First-principles data

When molybdenum mononitride (space group P63/mmc) is calculated with PBEsol, the lattice parameter a is 2.831 angstrom and the c-axis length is 11.30 angstrom.

When Nb-site Fe in WNbS3Te (space group P3m1) (1 of 4 replaced) is calculated with PBE+D3(BJ) (remark: doubtful), the lattice parameter a is 3.252 angstrom, the c-axis length is 12.51 angstrom, the ⟨d⟩ from the doped site to its 3 NNs is 2.312 angstrom and the atomic volume change ΔΩ/Ω_0 is -0.494 %.

When Ga-site Fe in ordered In0.75Ga0.25As (space group P-43m) (1 of 4 replaced) is calculated with PBE, the lattice parameter a is 6.069 angstrom, the ⟨d⟩ from the doped site to its 4 NNs is 2.444 angstrom and the atomic volume change ΔΩ/Ω_0 is -0.461 %.

When Sn substituting for Al (site 1 of 2) in InAlP2 (space group P3m1) (1 in 8) is calculated with PBE, the lattice parameter a is 4.080 angstrom, the c-axis length is 13.32 angstrom, the ⟨d⟩ from the doped site to its 4 NNs is 2.619 angstrom and the atomic volume change ΔΩ/Ω_0 is 1.950 %.

When In3Sn (space group Cmmm) is calculated with PBE, the lattice parameter a is 6.958 angstrom, the length of lattice vector b is 8.774 angstrom and the c-axis length is 3.613 angstrom.

We ran PBE on Co substituting for Pt (6-fold site) in Pt3ZnO6 (space group Cmmm) (1 in 12) and found that its lattice parameter a is 7.195 angstrom, its length of lattice vector b is 10.02 angstrom, its c-axis length is 3.151 angstrom, its ⟨d⟩ from the doped site to its 6 NNs is 1.947 angstrom and its atomic volume change ΔΩ/Ω_0 is -1.782 %.

When Si-site Ga (site 2 of 2) in PtPdSi2 (space group Pmn21) (dopant: Ga, 6.25%) is calculated with PBEsol, the lattice parameter a is 3.553 angstrom, the length of lattice vector b is 5.549 angstrom, the c-axis length is 5.988 angstrom, the ⟨d⟩ from the doped site to its 8 NNs is 2.633 angstrom and the atomic volume change ΔΩ/Ω_0 is 0.267 %.

When Si substituting for Sb (site 1 of 3) in In4Ga2P3Sb3 (space group Pmm2) (1 in 6) is calculated with PBEsol, the lattice parameter a is 4.155 angstrom, the length of lattice vector b is 4.268 angstrom, the c-axis length is 18.35 angstrom, the ⟨d⟩ from the doped site to its 4 NNs is 2.558 angstrom and the atomic volume change ΔΩ/Ω_0 is -2.576 %.

When Tl substituting for Cs in CsKF2 (space group P4/mmm) (1 in 8) is calculated with PBE, the lattice parameter a is 4.110 angstrom, the c-axis length is 5.791 angstrom, the ⟨d⟩ from the doped site to its 6 NNs is 2.810 angstrom and the atomic volume change ΔΩ/Ω_0 is -1.741 %.

We ran PBE on Ag-site In in KMo2AgC2 (space group P-6m2) (1 of 4 replaced) and found that its lattice parameter a is 3.161 angstrom, its c-axis length is 11.06 angstrom, its ⟨d⟩ from the doped site to its 12 NNs is 3.098 angstrom and its atomic volume change ΔΩ/Ω_0 is 0.770 %.

We ran PBE on F-site Cl (next to 2 Co and 1 Mn) in MnCoF4 (space group Cmm2) (1 of 16 replaced) and found that its lattice parameter a is 6.814 angstrom, its length of lattice vector b is 7.063 angstrom, its c-axis length is 3.301 angstrom, its ⟨d⟩ from the doped site to its 3 NNs is 2.312 angstrom and its atomic volume change ΔΩ/Ω_0 is 3.880 %.

When S-site Se in NbPbS2 (space group P63/mmc) (dopant: Se, 25%) is calculated with r²SCAN, the lattice parameter a is 3.405 angstrom, the c-axis length is 18.06 angstrom, the ⟨d⟩ from the doped site to its 3 NNs is 2.591 angstrom and the atomic volume change ΔΩ/Ω_0 is 2.890 %.

We ran PBEsol on Cd-site Ga in ordered Cd0.5Zn0.5S (space group P3m1) (1 of 9 replaced) and found that its lattice parameter a is 3.933 angstrom, its c-axis length is 6.523 angstrom, its ⟨d⟩ from the doped site to its 4 NNs is 2.370 angstrom and its atomic volume change ΔΩ/Ω_0 is -0.341 %.

We ran PBEsol on Hf3CN2 (space group P-3m1) and found that its lattice parameter a is 3.208 angstrom and its c-axis length is 7.835 angstrom.

We ran r²SCAN on fcc zirconium and found that its lattice parameter a is 4.536 angstrom, its density is 6.492 g cm⁻³, its average nearest-neighbor distance ⟨d_NN⟩ is 3.207 angstrom and its smallest interatomic separation is 3.207 angstrom. Experimentally, Zr (α, hcp, P63/mmc) has a density of 6.5 g/cm³ (298 K).

We ran PBE on B-site C in LaRu3B2 (space group P6/mmm) (1 of 12 replaced) and found that its lattice parameter a is 5.606 angstrom, its c-axis length is 3.013 angstrom, its ⟨d⟩ from the doped site to its 6 NNs is 2.155 angstrom and its atomic volume change ΔΩ/Ω_0 is -0.354 %.